Simulation summary

1. monoclinic ZrO2 (space group P21/c), N on O's site next to N on O's site, charge +1, spin 1/2, on the O site with 3 Zr at a mean 2.09 Å and the O site with 3 Zr at a mean 2.09 Å, about C1 symmetry, nucleus: Zr with 6 O at 2.09 to 2.27 Å and 1 N at 2.22 Å, 3.03 Å from the atom with the most spin: DFT-HSE06 (remark: the isotropic part is numerically unsure by about 3 MHz; the isotropic part lacks core polarization) zirconium-91 principal hyperfine coupling (smallest in magnitude) -54.4 MHz, ⁹¹Zr hyperfine interaction tensor eigenvalue of second-largest magnitude -54.8 MHz, largest-magnitude principal value of the ⁹¹Zr hyperfine tensor -73.4 MHz